DFT results

When C on O's site next to Ga on Al's site in alpha-Al2O3 [R-3c] (charge +3, C1 symmetry, atom: the defect's C, with 2 O, 1 Ga and 2 Al as neighbours) is calculated with r2SCAN, the highest single-atom vibrational wavenumber with all other atoms frozen is 901 cm-1, the Einstein wavenumber along the intermediate principal axis (all other atoms fixed) is 778 cm-1 and the Einstein wavenumber along the softest principal axis (all other atoms fixed) is 581 cm-1.
We ran r2SCAN on the F_O-N_O complex in rutile SnO2 (charge 0, C2v symmetry, atom: the defect's N, with 3 Sn as neighbours) and found that its highest single-atom vibrational wavenumber with all other atoms frozen is 781 cm-1, its Einstein wavenumber along the intermediate principal axis (all other atoms fixed) is 755 cm-1 and its Einstein wavenumber along the softest principal axis (all other atoms fixed) is 262 cm-1.
When the Mn_Ga-P_N complex in GaN (charge +2, C3v symmetry, atom: the defect's P, with 1 Mn and 3 Ga as neighbours) is calculated with r2SCAN, the highest single-atom vibrational wavenumber with all other atoms frozen is 414 cm-1, the Einstein wavenumber along the intermediate principal axis (all other atoms fixed) is 385 cm-1 and the Einstein wavenumber along the softest principal axis (all other atoms fixed) is 384 cm-1.
When C on N's site next to Mg on B's site in h-BN [P63/mmc] (at the measured lattice, charge 0, C1 symmetry, atom: the defect's C, with 2 B and 1 Mg as neighbours) is calculated with HSE06, the highest single-atom vibrational wavenumber with all other atoms frozen is 1117 cm-1.
When the B_C defect in 4H-SiC [P63mc, hexagonal] (4H polytype, charge 0, nearly C3v symmetry, atom: the defect's B, with 4 Si as neighbours) is calculated with r2SCAN, the highest single-atom vibrational wavenumber with all other atoms frozen is 796 cm-1, the Einstein wavenumber along the intermediate principal axis (all other atoms fixed) is 729 cm-1, the Einstein wavenumber along the softest principal axis (all other atoms fixed) is 584 cm-1 and the highest local vibrational mode (LVM) frequency with only this atom allowed to move (96-site supercell, single-k-point sampling) is 761 cm-1.
When the Li_Al-Si_Al complex in AlN (charge -1, C1 symmetry, atom: the defect's Si, with 4 N as neighbours) is calculated with r2SCAN, the highest single-atom vibrational wavenumber with all other atoms frozen is 612 cm-1, the Einstein wavenumber along the intermediate principal axis (all other atoms fixed) is 531 cm-1 and the Einstein wavenumber along the softest principal axis (all other atoms fixed) is 519 cm-1.